Calculated properties

DD-PBE0 on HSE06 geometries gives the As-Si pair (AsGe–SiGe) in rutile GeO2 (space group P42/mnm) (charge 0, spin 1/2, about C2v symmetry, nucleus: Ge with 6 O at 1.87 to 1.92 Å, 2.93 Å from the atom with the most spin) (remark: this charge is never the stable one; the sign means little, as η is near 1) a nuclear quadrupole coupling constant CQ of ⁷³Ge of 17.9 MHz.